We ran HSEsol on the (100) face of orthorhombic TiSiO4 (titanium orthosilicate) (space group Pmn21) (t_film = 8.5 Å) and found that its ionization energy is 7.45 eV.
We ran HSE06@PBE on the (110) face of cubic diamond (carbon) (15.1 Å film with H-terminated surfaces) and found that its ionization energy is 3.55 eV.
We ran PBE+D3(BJ)+U on the (110) surface of ZnO (space group F-43m) (6.5 Å film) and found that its ionization energy is 6.35 eV. In experiments on ZnO (P63mc), the ionisation energy is 7.4 eV.
When a (110) surface slab of TiSnS4 (ca. 8 Å thick, in the ordered crystal's own setting, outermost S sites occupied by Se) is calculated with HSE06, the ionization energy is 6.55 eV.